DFT results

At the B3LYP-D4/C-PCM with 12 explicit outer waters level, the [Hf(C6H10NO4)(OH)(H2O)2] species in an aqueous medium (capped trigonal prismatic, singlet, ligand bound by 2 alcohol O, 1 amine N and 1 carboxyl O; ligand, in any protonation state: bicinate) shows an average bond distance between Hf and the ligand's alcohol O of 2.080 Å, a mean Hf–O_carboxyl distance of 2.175 Å, a mean length of the Hf–N bonds to the ligand's amine donors of 2.501 Å, a ⟨r(Hf–OOH)⟩ of 2.101 Å, a ⟨r(Hf–OH2)⟩ of 2.226 Å and a number of H-bonds donated by the solute to the outer waters of 5.